Calculated properties

With DFT (r2SCAN), we obtain for Ti substituting for Ni at the Σ5 (210)[001] symmetric tilt grain boundary in NiAl with the CsCl structure (one solute per 0.73 nm² of GB, occupying the most loosely packed Ni site) (remark: not checked against measurements) an E_seg vs. substitutional solute in bulk NiAl (E_seg < 0: segregation favored) of -0.37 eV.